First-principles data

* H2O* → OH* + H* on Ru(0001) already carrying 6.9 × 10¹⁴ CH3/cm², surface cell area 1.02 nm²: RPBE//rev-vdW-DF2 (remark: any barrier to entering the layer is left out) transition-state energy relative to the gas-phase reactant 0.80 eV
* CH3CH2OH(ads) → CH2CH2OH(ads) + H(ads) on Me-amd-precovered (2.5 nm⁻²) Ir(111), 1.61 nm² cell, Me-amd: N,N'-dimethylacetamidinate: r²SCAN+rVV10//rev-vdW-DF2 (remark: the same calculation in rev-vdW-DF2 missed its lab check on clean surfaces' barriers; any barrier to entering the layer is left out) transition-state energy relative to the gas-phase reactant 0.06 eV
* Mo(C6H6)(CO)3_ads → Mo(C6H6)(CO)2_ads + CO_ads on the Mo(110) slab (areal density of preadsorbed CO = 9.1 nm⁻²), surface cell area 1.75 nm²: RPBE//rev-vdW-DF2 (remark: the barrier may be too high, as the path starts above the reactants' lowest state; any barrier to entering the layer is left out) transition-state energy relative to the gas-phase reactant 0.90 eV
* surface reaction RuCl2(CO)3* → RuCl(CO)3* + Cl* on CsCl-type RuSi (110), Ru/Si-terminated, carrying 4.1 I per nm² beforehand, surface cell area 0.97 nm²: optB88-vdW//rev-vdW-DF2 (remark: the same calculation in rev-vdW-DF2 missed its lab check on clean surfaces' barriers; any barrier to entering the layer is left out) transition-state energy relative to the gas-phase reactant -1.13 eV
* Si3H8* dissociation into SiH3SiH2SiH2* and H* on Si-terminated Mo3Si(110) with 17.0 preadsorbed O atoms per nm², surface cell area 1.35 nm²: r²SCAN+rVV10//rev-vdW-DF2 (remark: the same calculation in rev-vdW-DF2 missed its lab check on clean surfaces' barriers; the layer has a lower arrangement that the search missed; the surface itself rearranges; counts from the reactant's rearranged layer; the top may be too high, as its layer is in a higher form than the reactant's; the search may have missed a lower arrangement of the layer; may include a further rebuilding of the surface; a lower path, on which other bonds change too, may exist) transition-state energy relative to the gas-phase reactant 0.53 eV
* BH3(a) → BH2(a) + H(a) on Rh(211) precovered with 1.7 hexafluoroacetylacetonato ligands/nm², 1.78 nm² cell, hfac: hexafluoroacetylacetonate: RPBE//rev-vdW-DF2 (remark: the layer has a lower arrangement that the search missed; the search may have missed a lower arrangement of the layer; any barrier to entering the layer is left out) transition-state energy relative to the gas-phase reactant -1.82 eV
* TaI5* dissociation into TaI4* and I* on Si-terminated TaSi2(10-12) with 17.7 preadsorbed Ta atoms per nm², surface cell area 1.53 nm²: r²SCAN+rVV10//rev-vdW-DF2 (remark: the same calculation in rev-vdW-DF2 missed its lab check on clean surfaces' barriers; the layer has a lower arrangement that the search missed; the surface itself rearranges; only an estimate, as no saddle converged; a reactant or product has no intact minimum) transition-state energy relative to the gas-phase reactant -8.86 eV
* fluorine transfer to the surface (TiF4* → TiF3* + F*) on Si-terminated C54-TiSi2(111) with an initial Cl adatom density of 10.3 nm⁻², surface cell area 1.36 nm²: RPBE//rev-vdW-DF2 (remark: the surface itself rearranges; counts from the reactant's rearranged layer; the top may be too high, as its layer is in a higher form than the reactant's; may include a further rebuilding of the surface; a lower path, on which other bonds change too, may exist; only an estimate, as no saddle converged) transition-state energy relative to the gas-phase reactant 3.83 eV, change in apparent activation energy relative to the clean surface, both measured from the gas phase 3.15 eV
* SiHCl3* dissociation to SiCl3* + H* on the Co/Si termination of CoSi(100), Cp-precovered at 1.9 nm⁻², surface cell area 1.56 nm²: r²SCAN+rVV10//rev-vdW-DF2 (remark: the same calculation in rev-vdW-DF2 missed its lab check on clean surfaces' barriers; any barrier to entering the layer is left out; the slab's lower magnetic state isn't used) transition-state energy relative to the gas-phase reactant -0.22 eV
* the reaction SiH2Cl2* → SiHCl2* + H* on Si-terminated PtSi(011) (axes b < a < c) precovered with 17.7 Pt per nm², 1.58 nm² cell: optB88-vdW//rev-vdW-DF2 (remark: the same calculation in rev-vdW-DF2 missed its lab check on clean surfaces' barriers) transition-state energy relative to the gas-phase reactant -0.66 eV
* decomposition of SiH3CH3* to CH3* + SiH3* on t-MoSi2(112) with Si termination and a precoverage of 12.1 O/nm², surface cell area 1.24 nm²: RPBE//rev-vdW-DF2 (remark: the layer has a lower arrangement that the search missed; the surface itself rearranges; may include a further rebuilding of the surface; only an estimate, as no saddle converged) transition-state energy relative to the gas-phase reactant 1.73 eV
* reaction Si2Cl6* → 2 SiCl3* on Ni/Si-terminated NiSi(111) precovered with 1.9 dmap per nm², 1.54 nm² cell, dmap: 1-dimethylamino-2-propoxide: RPBE//rev-vdW-DF2 (remark: the layer has a lower arrangement that the search missed; only an estimate, as no saddle converged) transition-state energy relative to the gas-phase reactant 2.87 eV